Computed values

At the r2SCAN+rVV10 level, the removal of one surface atom as SiBr2(g) on initially bare Si(100), with buckled dimers (p(2×2)), after adsorbing 8.5 Br per nm² (1.18 nm² cell) (remark: not checked against measurements; a rebuilt layer, which a real surface needn't reach; an upper bound) shows an E$_{rem}$, lowest value among the sites found, any ligands sourced from the surface of 1.31 eV.